Simulation summary

* ordered Hf₀.₅Zr₀.₅O₂ in Pc, La atom occupying a Zr lattice site neighboring a Ta atom occupying a Hf lattice site, polar orthorhombic phase, Hf and Zr in alternate (001) planes, charge -1, spin 1/2, about C1 symmetry, nucleus: Zr with 7 O at 2.04 to 2.26 Å, 3.45 Å from the atom with the most spin: PBEsol on HSE06 geometries (remark: not checked against measurements) CQ(⁹¹Zr) -14.8 MHz
* the aqueous reaction H2O2 + H16GeOSi9 (SMILES [OH][Ge]12[SiH2][SiH]3[SiH2][SiH]([SiH2][SiH]([SiH2]3)[SiH2]1)[SiH2]2) → H2O + H16GeO2Si9 (SMILES [OH][Ge]12[O][SiH2][SiH]3[SiH2][SiH]([SiH2][SiH]([SiH2]3)[SiH2]1)[SiH2]2), undissociated molecules at 1 mol/L in pure water, no explicit solvent: r2SCAN-D4/SMD//B3LYP-D4 (remark: checked against only a few measurements) Gibbs free energy of reaction at 25 °C -414.0 kJ mol⁻¹
* diffusion of subsurface B toward the W(110) surface, 1.8 B nm⁻², initial state: lowest-energy site 2.15–4.3 Å deep, final state: lowest-energy site ≤ 2.15 Å deep: rev-vdW-DF2 (remark: not checked against measurements) overall activation barrier Ea (not ZPE-corrected) 1.68 eV, shift in activation energy due to zero-point vibrations -0.04 eV, attempt frequency ν0 (T = 300 °C) 9.2e+12 s⁻¹
* In₂O₃ in the amorphous state, O atom (neighbours In at 2.08 Å (which has 5 O), In at 2.12 Å (3 O), In at 2.15 Å (6 O); 2.79 Å from the defect) at an O vacancy (charge 0; the missing O was bonded to 3 In; nearest metals In at 1.8 Å, In at 2.0 Å, In at 2.6 Å, In at 3.5 Å and In at 3.8 Å), broadened by 1 eV, energy scale aligned to the experimental peak of ZnO: LAK with a full core hole on r2SCAN geometries (remark: such values missed their lab check; a learned potential made the glass; the structure isn't a minimum in HSE06) O K-edge absorption onset at a cross section of 0.25 Mb 530.83 eV, O K-edge XAS intensity-weighted average energy (IWAE, 528–548 eV) 537.97 eV, position of the 1st of 2 absorption peaks at the O K edge 532.8 eV, O K-edge absorption peak energy (2nd of 2 peaks) 537.2 eV
* wurtzite GaN in P6₃mc, Cd atom occupying a Ga lattice site neighboring a Fe atom occupying a Ga lattice site, energetically preferred configuration in each charge state: hybrid DFT (HSE06) (remark: not checked against measurements) lowest eigenvalue of the elastic dipole tensor in charge state 0 (positive for lattice expansion) 6.5 eV, intermediate principal elastic dipole component, charge 0 (sign convention: positive = expansive) 12.0 eV, highest principal component of the elastic dipole tensor, P_max (charge state 0, positive for expansion of the host) 12.2 eV
* cubic Y2O3 in Ia-3, N on O's site next to a vacancy of O, charge -1, C1 symmetry: HSE06 at r2SCAN's lattice mean N–Y distance (defect N to 3 Y neighbours) 2.223 Å
* reaction Mo((CH3)3CN)2(N(CH3)2)2* → Mo((CH3)3CN)2(N(CH3)2)* + N(CH3)2* on Si-terminated tetragonal MoSi2(112) precovered with 4.8 Cl per nm², lateral cell area: 1.65 nm²: harmonic transition-state theory on RPBE//rev-vdW-DF2 (remark: the surface itself rearranges; the layer rearranges into a higher form than its reference, and a lower one may exist; any barrier to entering the layer is left out; may be too fast, as any rise to the separated fragments isn't counted) common logarithm of the reaction probability per surface collision from the gas phase at 300 °C, layer blocking not included -50.1
* Al₂Pt in Fm3̄m, CaF2-type, uniaxial tensile stress along [111] superimposed on a fixed hydrostatic pressure of 4 GPa, other stresses relaxed, stress and strain measured from the pressurized state: DFT (r2SCAN) (remark: past the first instability in r2SCAN) enthalpy per atom at 30% tensile strain relative to zero strain 366.4 meV atom⁻¹, enthalpy per atom at 32.5% tensile strain relative to zero strain 413.1 meV atom⁻¹, enthalpy per atom at 33.8% tensile strain relative to zero strain 437.7 meV atom⁻¹, enthalpy per atom at 35% tensile strain relative to zero strain 460.0 meV atom⁻¹, enthalpy per atom at 36.2% tensile strain relative to zero strain 483.0 meV atom⁻¹, enthalpy per atom at 37.5% tensile strain relative to zero strain 504.7 meV atom⁻¹
* wurtzite AlN in P63mc, Sc on Al's site next to Y on Al's site, charge -1, spin 1/2, about C1 symmetry, nucleus: Al with 4 N at 1.85 to 1.90 Å, 5.4 Å from the atom with the most spin: r2SCAN on HSE06 geometries (remark: rough, as it's sensitive to the k-mesh; the isotropic part lacks core polarization) isotropic ²⁷Al HFCC 17.3 MHz, ²⁷Al dipolar hyperfine coupling b (A∥ = a_iso + 2b) 0.61 MHz
* TiSi₂ in Fddd, randomly distributed Ar_Si substitutional defects, mean over directions with stationary atoms, defect-to-lattice-site ratio 2.9:100, or 4% of the silicon positions: LDA + Kubo-Greenwood on PBEsol geometries residual electrical resistivity 79.8 μΩ cm, residual resistivity per unit defect concentration 28 μΩ cm per % of sites
* α-cristobalite SiO₂(101) surface with 4.9 single silanol groups per nm², surface O atom (bonded to Si, and to W of the adsorbate; 0.3 Å below the adsorbate-free surface's top heavy atom) beside the adsorbed product of the step O-WCl4* + NH3 → O-WCl3(NH2)* + HCl (earlier: WCl5 binds at O-H and loses Cl as HCl), coverage = 0.61/nm2: r2SCAN+rVV10 (remark: the product may have lower forms) length of the O–Si bond 1.64 Å, distance from surface O to the bonded W atom of the adsorbate 1.88 Å
* an O vacancy near the interface of amorphous Al2O3 on amorphous SiO2, 0.9 Å into the amorphous SiO2 from interface 1, total charge 0, reaction: Si-Si + H2O → Si-OH + H-Si: DFT (r2SCAN) (remark: one path at one site in one model; an end point may not be fully relaxed; more than one step, with one saddle converged; not checked against measurements) apparent activation energy relative to the separated neutral site and gas-phase H₂O 1.61 eV